Simulation summary

| formula | system | functional | remark | result |
|---|---|---|---|---|
| thermal atomic layer deposition of molybdenum on molybdenum (111) by alternating exposures to first Mo((CH3)3CN)2(N(CH3)2)2 and then NH3 | doses: 10 Pa for 2 s then 100 Pa for 10 s, with 5 s purges | a mean-field microkinetic model on optB88-vdW//rev-vdW-DF2 (worse than guessing on published processes) | this model missed its lab check; the model has no sink for the precursor's carbon, so any that stays limits growth; saturation is unsure, as dense layers rebuild the surface; no growth of Mo, with solid MoC favoured; that may be false, as this functional puts deposition too far uphill | net growth per cycle (GPC) of Mo at 300 °C 0.00 atoms/nm²; net growth per cycle (GPC) of Mo at 400 °C 0.00 atoms/nm² |
| thermal ALD of MoSi2 on Si-terminated tetragonal MoSi2(112) from Mo(C6H6)2, then SiH3CH3 | doses: 10 Pa for 2 s then 100 Pa for 10 s, with 5 s purges | a mean-field microkinetic model on r2SCAN+rVV10//rev-vdW-DF2 (worse than guessing on published processes) | this model missed its lab check; the model has no sink for the precursor's carbon, so any that stays limits growth; saturation is unsure, as dense layers rebuild the surface; no growth of MoSi2, with solid SiC favoured; that may be false, as this functional puts deposition too far uphill; not yet steady | net growth per cycle (GPC) of Mo at 300 °C 0.00 atoms/nm²; net growth per cycle (GPC) of Si at 300 °C 0.00 atoms/nm² |
| thermal ALD of Mo3Si on Si-terminated Mo3Si(110) from MoF5, then SiH3Cl | doses: 10 Pa for 2 s then 100 Pa for 10 s, with 5 s purges | a mean-field microkinetic model on r2SCAN+rVV10//rev-vdW-DF2 (worse than guessing on published processes) | this model missed its lab check; growth from the precursor alone may be false; some by-products' volatility is assumed; saturation is unsure, as dense layers rebuild the surface; self-limited growth, off the film's composition; the amount may depend on the film's assumed reach | net growth per cycle (GPC) of Mo at 300 °C 16 atoms/nm²; net growth per cycle (GPC) of Si at 300 °C 31 atoms/nm²; net growth per cycle (GPC) of Mo at 400 °C 14 atoms/nm²; net growth per cycle (GPC) of Si at 400 °C 28 atoms/nm² |